Simulation summary

Q: What does r2SCAN give for the (102) Be₂GeSiAs₄ surface in No. 82?
A: The γ_surf is 1.00 J/m2.

Task: estimate the r2SCAN result for the (01-12) La₄O₄TeS surface in No. 164.
Answer: γ_surf 0.52 J/m2

Task: estimate the r2SCAN result for the (001) surface of Ru4Pt3 in I4/mmm.
Answer: non-dissociative H₂S adsorption energy with the r2SCAN functional -0.61 eV

Task: estimate the derived from HSE06, and from the study of a defect (r2SCAN, against HSE06's band edges) result for interstitial H in Zr3SiO8 in I-42m.
Answer: H⁺ formation energy at the hydrogen donor level 2.49 eV

Task: estimate the HSE06, with the vacuum from r2SCAN+rVV10 result for the (100) face of tungsten molybdenum sulfide WMoS₄ in No. 51 (against: TiO2).
Answer: ionisation energy calculated with HSE06 5.60 eV and HSE06 electron affinity 4.18 eV

Task: estimate the r2SCAN result for the (01-15) Zr₉C₆As₄ surface in No. 166.
Answer: γ_surf 1.56 J/m2

Q: What does rev-vdW-DF2 give for the tantalum niobium sulfide Ta₂NbS₆ in No. 12?
A: The net magnetic moment μ is 0.00 μ_B/atom.

Q: What does r2SCAN give for RbBa4O4 in P4/nmm?
A: The formation energy is -2.38 eV/atom.

Task: estimate the r2SCAN result for the (100) face of scandium zinc nitride Sc₃Zn₃N in No. 227.
Answer: γ_surf 1.80 J/m2

Q: What does r2SCAN+rVV10 give for BaGe2Se5 in Fd-3m?
A: The shear modulus of elasticity is 14 GPa and the tensile modulus is 36 GPa.

Q: What does HSE06 give for Ni₂FeSbO₆ in No. 146?
A: The calculated minimum direct energy gap is 3.39 eV, the density is 6.24 g cm⁻³ and the energy above the lowest-energy combination of other phases is 22 meV/atom.

Task: estimate the r2SCAN result for Hf₃TiSi₄O₁₆ in No. 115.
Answer: calculated band-gap energy 2.90 eV